DFT results

When the (100) surface of Hf2Pd in I4/mmm (4.9 Å film) is calculated with BLYP (remark: doubtful: it includes the strain energy of another functional's geometry), the surface formation energy is 1.69 J m-2. When a two-dimensional (2D) nanosheet of GaAlO3 in R3m (1L nanosheet) is calculated with PBE0@PBE (remark: doubtful), the CBM depth below vacuum is 3.75 eV.